Crystal  Space group  Method  Result
NaZn(SO4)F  C2/c  DFT (r2SCAN)  me* (⊥ ab) 0.50 mₑ; electron mass parallel to the b-axis 0.51 mₑ; conduction-band effective mass along a 0.55 mₑ
intermetallic HfNb3V8  P3m1  DFT (r2SCAN)  ε1 at 633 nm -0.11; ε″(633 nm) 38